Calculated properties

N12 gives a F dopant on an O site (site 5 of 6) in strontium hafnium titanium oxide (Sr4Hf3TiO12) (P-1, #2) (1-in-24 replacement) (remark: doubtful: it includes the strain energy of another functional's geometry) a substitution energy of 0.1 eV.

rev-vdW-DF2 gives a freestanding sheet of ZnYPS (R-3m, #166) (1-layer) an electron effective mass of 0.12 m_e.

HSE12 predicts that a freestanding sheet of 1T-CaI2 (thickness of 4 layers) has a calculated band gap of 5.2 eV. Measurements on bulk CaI2 (P-3m1) find a band gap of 6.0 eV.

r2SCAN meta-GGA predicts that the (100) face of zirconium niobium carbide (ZrNb2C2) (Immm, #71) (6.4 Å slab) has a work function of 3.3 eV.

r2SCAN meta-GGA gives a neutral missing Pt atom in Mo9Pt2Ag intermetallic (P2/m, #10) (supercell of 24 atoms) a density of states within about 0.4 eV of the Fermi level of 0.778 states/eV per atom.

HSE06 hybrid DFT gives a Cd dopant on a Ti site in C15 Co2Ti (1-in-8 replacement) a density of states within about 0.4 eV of the Fermi level of 0.815 states/eV per atom.

sX-LDA gives the (100) face of barium calcium sulfide (Ba2CaS3) (Immm, #71) (8.6 Å slab) a calculated smallest direct gap of 2.638 eV.

PBEsol+DMFT gives SrTcO3 (C2/m) a calculated band gap of 0.6 eV.